First-principles data

When Zr₃Pt [Pm3̄n] is calculated with SevenNet-0 (machine-learned potential), the enthalpy of formation is -0.5 eV/atom.

We ran PET-OMat-S (machine-learned potential) on Co₂NiGa [F4̄3m] and found that its enthalpy of formation is -0.1 eV/atom.

When Li₂Ca₂PAs [P6̄m2] is calculated with LDA, the enthalpy of formation is -1.1 eV/atom.

We ran HSE06 on Na2YBiTe3Se [Pm] and found that its enthalpy of formation is -1.1 eV/atom.

We ran SG4 on Sc₂ZrGa [P4/mmm] and found that its enthalpy of formation is -0.3 eV/atom.

When Na₂InSbI₅Br [P1] is calculated with MACE-MPA-0 (machine-learned potential), the enthalpy of formation is -0.9 eV/atom.

We ran r²SCAN on Sr₂HfPtO₆ [C2/m] and found that its enthalpy of formation is -2.7 eV/atom.

We ran r²SCAN+D3(BJ)-ATM+SOC on HfZrS₂Te₂ [Cm] (remark: doubtful: it includes the strain energy of another functional's geometry) and found that its enthalpy of formation is -1.4 eV/atom.